Simulation summary

optB88-vdW//r2SCAN+rVV10 gives the reaction SiH3(NiPr2) → SiH2(NiPr2)* + H* (SiH3(NiPr2) = (diisopropylamino)silane) at a full inhibitor layer of aniline (bound by aniline → C6H6N* + ½ H2; 2.7 per nm²) on bare tungsten(110) (surface cell area 1.48 nm²) (remark: not checked against measurements; a higher saddle may lie on the way; an unconfirmed saddle) a transition-state energy relative to the separated reactants of -1.07 eV and an activation energy Ea referenced to the adsorbed state of 0.46 eV.